With optB88-vdW//rev-vdW-DF2, we obtain for the reaction Al(CH3CH(CH2)CH3)2(Cp)* → Al(CH3CH(CH2)CH3)(Cp)* + CH3CH(CH2)CH3* on Al-terminated θ-CuAl2(001) (remark: the same calculation in rev-vdW-DF2 missed its lab check) an activation energy from the adsorbed reactant of 0.29 eV and a saddle-point energy with respect to the gaseous reactant of -1.13 eV.
Calculations on the reaction SiC* → C* + Si* on Al-terminated γ-TiAl(110) with rev-vdW-DF2 (remark: this method missed its lab check) yield an activation energy from the adsorbed reactant of 0.69 eV.